DFT results

According to DFT-LDA, neutral antisite P on the Al sublattice ($\mathrm{P_{Al}}$) (site 3 of 6) in Al$_3$As$_2$P (space group Pm) (48-atom simulation cell, with respect to the elemental phases) (remark: doubtful: it includes the strain energy of another functional's geometry) has a formation enthalpy of 2.77 eV.

At the r2SCAN meta-GGA level, a neutral Ir vacancy (12-fold site) in HfIr6Si4 (space group P-6m2) (33-atom cell, from the pure elements) shows a formation enthalpy of 1.63 eV.

At the HSE06 hybrid DFT level, a neutral vacant Sb site ($\mathrm{Va_{Sb}}$) (site 2 of 4) in AlGa$_3$Sb$_4$ (space group Pm) (32-atom simulation cell, with respect to the elemental phases) (remark: doubtful: it includes the strain energy of another functional's geometry) shows a formation enthalpy of 3.44 eV.

According to r²SCAN+D3(BJ)-ATM, neutral interstitial B ($\mathrm{B_{i}}$) in Cu$_2$O$_8$Sr$_5$ (space group I4/mmm) (45-atom simulation cell, with respect to the elemental phases) (remark: doubtful: it includes the strain energy of another functional's geometry) has a formation enthalpy of -3.61 eV.